Calculated properties

* initially bare monoclinic HfO2(-111), then modified (added HBr: 0.8 per nm²), recoil ejection of H from the surface, kick along the outward normal to the H atom, which has 1 H-O bond to the surface and lies 0.39 Å below the highest atom, 1.31 nm² cell at 0 K: HSE06 on r²SCAN geometries (remark: not checked against measurements) frozen-atom removal energy (to take neutral H far away with every atom frozen) 5.28 eV